formula; symmetry; system; measured; method; result
trigonal In1 Pd9 Sb2; P-3m1, trigonal; [0001]–[1-100] shear strain: +2.25%; -; GGA-PBEsol; lowest optical-branch frequency at the BZ center (negative for an imaginary mode) 28.00 cm⁻¹
hexagonal Ac2O3; P-3m1; at 8 GPa; -; r²SCAN; "lowest optical-branch frequency at the BZ center (negative for an imaginary mode) 88.38 cm⁻¹; direction-averaged optical dielectric constant 4.290; n_avg (long-wavelength limit, mean over directions) 2.071; Δn (n_e − n_o) 0.026"
La2AgF8; C2/m; -; -; HSE12; lowest optical-branch frequency at the BZ center (negative for an imaginary mode) 51.14 cm⁻¹
stibnite Sb2S3; Pnma; -; -; r2SCAN+D3(BJ); lowest optical-branch frequency at the BZ center (negative for an imaginary mode) 23.78 cm⁻¹
Mg2ZrO4; Pbam; -; -; r²SCAN; lowest optical-branch frequency at the BZ center (negative for an imaginary mode) 46.89 cm⁻¹
trigonal Ca1 Cu2 Pb2 Sc1; P-3m1, trigonal; (0001) in-plane biaxial strain of +1.5%; -; HSE; lowest optical-branch frequency at the BZ center (negative for an imaginary mode) 57.03 cm⁻¹
tetragonal Pd1 Ru1 Ti4; P4/mmm, tetragonal; (001) in-plane biaxial strain of -1%; -; r²SCAN; lowest optical-branch frequency at the BZ center (negative for an imaginary mode) 105.4 cm⁻¹
hexagonal copper aluminum disulfide (CuAlS2); P6_3/mmc, hexagonal; -; CuAlS2 (chalcopyrite, I-42d): refractive index = 2.4; r2SCAN+D3(BJ)-ATM; "lowest optical-branch frequency at the BZ center (negative for an imaginary mode) 22.80 cm⁻¹; direction-averaged optical dielectric constant 6.315; n_avg (long-wavelength limit, mean over directions) 2.513"
Bi3InSe3Te3; R3m; -; -; r2SCAN+D3(BJ); lowest optical-branch frequency at the BZ center (negative for an imaginary mode) 15.69 cm⁻¹
TiAu2; I4/mmm; -; -; GGA-PBEsol; lowest optical-branch frequency at the BZ center (negative for an imaginary mode) 120.3 cm⁻¹
monoclinic Br2 K1; C2/m, monoclinic; (100) in-plane biaxial strain of +4.5%; -; r²SCAN; lowest optical-branch frequency at the BZ center (negative for an imaginary mode) 29.33 cm⁻¹
trigonal silver aluminum sulfide (AgAlS2); P3m1, trigonal; (10-10) in-plane biaxial strain of +1%; -; r²SCAN; lowest optical-branch frequency at the BZ center (negative for an imaginary mode) 27.24 cm⁻¹